[DFT-r2SCAN] SrCaCu2 (P63mc): hyperbolic bandwidth = 0.00 eV, chroma C* = 20, L* colour parameter = 86, a* = -1, CIE b* = 20, lowest of the three principal plasma energies = 4.15 eV
[r²SCAN+D4] AuBr7Te (Cm): bromine-79 nuclear quadrupole resonance (NQR) frequency = 259.0 MHz